At the r2SCAN meta-GGA level, Ga2O3 (Pbcn) shows a % change in a per 1% change in cell volume of 0.36, a per cent change in b-axis length for a unit-cell volume change of 1 per cent of 0.30 and a Δc/c0 in percent at a ΔV/V0 of 1% of 0.34.

According to r2SCAN+U, YMn2O5 (Pbam) (at 300 K) has a lattice thermal conductivity of 11 W/mK, a lattice thermal conductivity κ_pure of isotopically pure material of 11 W/mK, a lattice thermal conductivity of a polycrystal with 100 nm grains of 6.4 W/mK, a phonon thermal diffusivity of 3.9 mm²/s, a volumetric heat capacity at constant volume of 2.79 MJ/(m³ K) and a heat-capacity-weighted anharmonic phonon linewidth as a percentage of frequency of 1.0.

According to r2SCAN meta-GGA, Al4B6O15 (R3) (remark: signs depend on the cell's orientation) has an electronic contribution to the electro-optic coefficient r33 of -0.65 pm/V, an electronic contribution to the electro-optic coefficient r13 of 0.47 pm/V, an electronic contribution to the electro-optic coefficient r51 of 0.43 pm/V, an electronic contribution to the electro-optic coefficient r11 of 0.33 pm/V, an electronic contribution to the electro-optic coefficient r22 of -0.01 pm/V and an electronic contribution to the electro-optic coefficient r41 of 0.00 pm/V.

According to HSE06+SOC, free holes in LaAg2BiO2Se2 (P4mm) has a peak relaxation-time-normalized power factor at 300 K of 25 ×10¹⁰ W/(m K² s), a peak relaxation-time-normalized power factor at 600 K of 43 ×10¹⁰ W/(m K² s) and a peak relaxation-time-normalized power factor at 900 K of 53 ×10¹⁰ W/(m K² s).